Calculated properties

optB88-vdW run on iridium triarsenide (space group #204) finished: formation energy = -0.39 eV/atom
revTPSS run on enargite-type copper thiophosphate finished: formation energy = -0.16 eV/atom
optB88-vdW run on FeSi-type PtAl finished: formation energy = -1.06 eV/atom; vs measured: formation enthalpy = -47.95 kcal/mol, or -1.04 eV/atom (298 K)
DFT-r2SCAN run on sodium metaborate (space group #167) finished: formation energy = -2.44 eV/atom; vs measured: formation enthalpy = -977 kJ/mol (298 K)
MACE-MPA-0 (a learned potential that was trained on PBE), at its own relaxed structure and not DFT's run on Hf5Sn3 (space group #193) finished: formation energy = -0.39 eV/atom
r²SCAN-L run on dinickel boride (space group #140) finished: formation energy = -0.25 eV/atom; vs measured: formation enthalpy = -63.8 kJ/mol (tetragonal, 298 K)
BEEF-vdW run on spinel cadmium indate finished: formation energy = -1.46 eV/atom
B3LYP run on Na2CdGe2Se6 (space group #9) (remark: it relaxed far from the starting structure) finished: formation energy = -0.73 eV/atom